Crystal & Symmetry & Method & Bulk modulus [GPa] \\
\hline
monoclinic Sc₃Te₂Se₂ & No. 12 & r2SCAN+rVV10 & 57 \\
orthorhombic Sc₃PdGaAl₂Ge₂ & No. 38 & r2SCAN meta-GGA & 107 \\
monoclinic La₄GeAsTe₂ & No. 10 & r2SCAN+rVV10 & 62 \\
monoclinic Sr₃AlN₃ & No. 14 & r2SCAN meta-GGA & 86 \\
rhombohedral LaMgGeBr & No. 166 & r2SCAN+rVV10 & 32 \\
monoclinic Rb₃FeO₃ & No. 12 & r2SCAN+U & 39 \\
ScPd5Al2 & I4/mmm & r2SCAN meta-GGA & 162 \\
triclinic PtSi₄P₄ & No. 1 & r2SCAN meta-GGA & 107 \\
tetragonal ordered SrIn₀.₅Al₃.₅ & No. 115 & r2SCAN meta-GGA & 56 \\
rhombohedral Ba₂PtCu & No. 160 & r2SCAN+rVV10 & 21 \\
BiScO4 & Cmmm & r2SCAN meta-GGA & 166 \\
tetragonal V₅Mo₂Ir & No. 139 & r2SCAN meta-GGA & 248 \\
braggite PdPt₃S₄ & - & r2SCAN meta-GGA & 155 \\
tetragonal BaSc₂Sb₂ & No. 139 & r2SCAN+rVV10 & 41 \\
rhombohedral TlIrO₃ & No. 148 & r2SCAN+rVV10 & 60 \\
BaAg4Ge2 & Cmmm & r2SCAN meta-GGA & 68 \\